DFT results

The complex formed by Fe substituting for Ga and As substituting for N in wurtzite gallium mononitride in P6<sub>3</sub>mc, No. 186 (charge +1, spin 2, about C3v symmetry, nucleus: Ga with 4 N at 1.92 to 1.98 Å, 2.85 Å from the atom with the most spin, mean of 3 alike) was studied in PBEsol on HSE06 geometries (remark: may be spin-contaminated; the sign means little, as η is near 1), where its quadrupole coupling eQVzz/h of ⁶⁹Ga equals 13.9 MHz.

Within r²SCAN on HSE06 geometries, the complex formed by Zn substituting for Ga and F substituting for O in β-gallium sesquioxide in C2/m, No. 12 (charge +1, spin 1/2, on the Ga site with 4 O at a mean 1.84 Å and the O site with 3 Ga at a mean 1.91 Å, about C1 symmetry, nucleus: Ga with 4 O at 1.82 to 1.88 Å, 3.21 Å from the atom with the most spin) is found to have a quadrupole coupling eQVzz/h of ⁶⁹Ga of 20.1 MHz and a net spin on the atom (in its Voronoi cell) of -0.003 electrons.